Calculated properties

| Crystal | Space group | Case | Theory | Result |
|---|---|---|---|---|
| CoZrC | P-62m, hexagonal | V_Co[0], 27 atoms/cell | HSEsol | average DOS within approximately ±0.4 eV of the Fermi level 0.172 states/eV per atom; spin polarization around the Fermi energy 20.24 %; total spin moment per cell 10.01 μ_B; maximum local spin moment 1.586 μ_B |
| Co3Ir3W2 | P-6m2, hexagonal | - | HSE06 | average DOS within approximately ±0.4 eV of the Fermi level 0.311 states/eV per atom; spin polarization around the Fermi energy -18.38 %; maximum local spin moment 1.767 μ_B |
| SrRu4Sb12 | Im-3 | Ga substituting for Sb, 1 in 24 | PBEsol | average DOS within approximately ±0.4 eV of the Fermi level 0.471 states/eV per atom |
| Co3FeY2Si4 | P-4m2, tetragonal | - | LDA | average DOS within approximately ±0.4 eV of the Fermi level 0.622 states/eV per atom |